DFT results

## dissociative electron ionisation of an isolated MoO<sub>2</sub>Cl<sub>2</sub>(AsH<sub>3</sub>) molecule into MoO<sub>2</sub>Cl<sub>2</sub>⁺, neutral AsH<sub>3</sub> and 2 outgoing electrons
PBE0-D3(BJ)//ωB97X-D3(BJ) results
remark: not checked against measurements
minimum energy thermochemically required for the reaction at 0 K: 11.57 eV